Computed values

PBE predicts that Ti<sub>4</sub>Pt<sub>3</sub>NiSi<sub>8</sub> (Pm) has a DOS near E<sub>F</sub> (about ±0.4 eV) of 0.586 states/eV per atom.

PBEsol predicts that RhCoAs (Pnma) (+3.6% uniaxial strain along [010], other dimensions held) has a DOS near E<sub>F</sub> (about ±0.4 eV) of 0.882 states/eV per atom, a spin polarisation in the vicinity of the Fermi level of -25.05 % and a largest on-site spin moment of 0.422 Bohr magnetons.

PBE predicts that TaNbC<sub>2</sub> (R-3m) has a DOS near E<sub>F</sub> (about ±0.4 eV) of 0.339 states/eV per atom.

LAK predicts that V<sub>3</sub>Al<sub>2</sub>N (P4<sub>1</sub>32) (biaxial ε<sub>∥</sub> = +1%, (001) plane) has a DOS near E<sub>F</sub> (about ±0.4 eV) of 0.533 states/eV per atom.

PBE predicts that HfZrMo<sub>4</sub>N<sub>6</sub> (P3m1) (biaxial ε<sub>∥</sub> = +0.8%, (0001) plane) has a DOS near E<sub>F</sub> (about ±0.4 eV) of 0.403 states/eV per atom, a strain energy per atom of 2.168 meV atom⁻¹ and an average of the two in-plane principal stresses (tension taken as positive) of 4.264 GPa.

PBE gives TiV<sub>2</sub>NbO<sub>8</sub> (Pm) a DOS near E<sub>F</sub> (about ±0.4 eV) of 0.307 states/eV per atom, a spin polarisation in the vicinity of the Fermi level of 60.24 % and a largest on-site spin moment of 1.296 Bohr magnetons.

vdW-DF2 predicts that YInSnMoS<sub>8</sub> (I-4m2) (pressure: 4.5 GPa) (remark: doubtful) has a DOS near E<sub>F</sub> (about ±0.4 eV) of 0.247 states/eV per atom.

LDA gives Mo<sub>3</sub>VS<sub>2</sub>Te<sub>6</sub> (Pmm2) (biaxial ε<sub>∥</sub> = -3%, (010) plane) (remark: doubtful) a DOS near E<sub>F</sub> (about ±0.4 eV) of 0.333 states/eV per atom.

rev-vdW-DF2 predicts that Na<sub>2</sub>V<sub>3</sub>S<sub>6</sub>Te (P-62m) (sheared by +3.38% between the [0001] and [1-100] axes) has a DOS near E<sub>F</sub> (about ±0.4 eV) of 0.429 states/eV per atom.

PBEsol predicts that VTaNbC<sub>3</sub> (C2/m) (C2/m-type order, 67% pairs of dissimilar atoms) has a DOS near E<sub>F</sub> (about ±0.4 eV) of 0.392 states/eV per atom.

LDA predicts that Co3NiSi8 (Cmmm) (+0.5% biaxial strain in the (001) plane) has a DOS near E<sub>F</sub> (about ±0.4 eV) of 0.266 states/eV per atom, a strain energy per atom of 0.562 meV atom⁻¹ and an average of the two in-plane principal stresses (tension taken as positive) of 1.671 GPa.

LDA gives WTiO<sub>4</sub> (Pmn2<sub>1</sub>) a DOS near E<sub>F</sub> (about ±0.4 eV) of 0.422 states/eV per atom.

LDA predicts that Nb<sub>2</sub>Se<sub>5</sub> (Pmmn) has a DOS near E<sub>F</sub> (about ±0.4 eV) of 0.338 states/eV per atom.

PBE predicts that MgNiCr<sub>4</sub>O<sub>8</sub> (F-43m) (biaxial ε<sub>∥</sub> = +2.4%, (111) plane) (remark: doubtful) has a DOS near E<sub>F</sub> (about ±0.4 eV) of 0.501 states/eV per atom and a spin polarisation in the vicinity of the Fermi level of 21.86 %.

SCAN gives MgNi<sub>4</sub>S<sub>6</sub> (R-3) (uniaxially strained by -0.5% along [0001]) a DOS near E<sub>F</sub> (about ±0.4 eV) of 0.577 states/eV per atom.

WC gives Fe<sub>5</sub>CoB<sub>6</sub> (Amm2) (biaxial ε<sub>∥</sub> = +1.2%, (100) plane) a DOS near E<sub>F</sub> (about ±0.4 eV) of 0.720 states/eV per atom, a spin polarisation in the vicinity of the Fermi level of -41.01 % and a largest on-site spin moment of 1.591 Bohr magnetons.

PBEsol gives MnCoGa<sub>2</sub> (I4/mmm) (uniaxially strained by -1.5% along [001]) a DOS near E<sub>F</sub> (about ±0.4 eV) of 0.685 states/eV per atom, a largest on-site spin moment of 2.518 Bohr magnetons, a strain energy per atom of 0.752 meV atom⁻¹ and a σ<sub>uniaxial</sub> (tensile > 0) of -1.046 GPa.

PBEsol predicts that Ta<sub>4</sub>Co<sub>6</sub>AgCu (Cm) has a DOS near E<sub>F</sub> (about ±0.4 eV) of 1.245 states/eV per atom.

RPBE gives TiCo<sub>2</sub>NiSi<sub>2</sub> (Pmn2<sub>1</sub>) a DOS near E<sub>F</sub> (about ±0.4 eV) of 0.795 states/eV per atom.

PBE predicts that HfTi<sub>3</sub>Si<sub>4</sub> (Pmma) has a DOS near E<sub>F</sub> (about ±0.4 eV) of 0.555 states/eV per atom.

rev-vdW-DF2 gives TiTa2Nb3N6 (P3m1) (+1.6% biaxial strain in the (0001) plane, other dimensions held) a DOS near E<sub>F</sub> (about ±0.4 eV) of 0.319 states/eV per atom.

PBEsol predicts that HfZrTa2O8 (Pm) (-4.5% uniaxial strain along [100], other dimensions held) has a DOS near E<sub>F</sub> (about ±0.4 eV) of 0.343 states/eV per atom, a strain energy per atom of 25.79 meV atom⁻¹ and a σ<sub>uniaxial</sub> (tensile > 0) of -17.18 GPa.

PBE gives TiPtNi<sub>2</sub>Si<sub>8</sub> (Cmmm) a DOS near E<sub>F</sub> (about ±0.4 eV) of 0.414 states/eV per atom.

r2SCAN gives TaMo<sub>3</sub>As<sub>4</sub> (Cmc2<sub>1</sub>) a DOS near E<sub>F</sub> (about ±0.4 eV) of 0.538 states/eV per atom.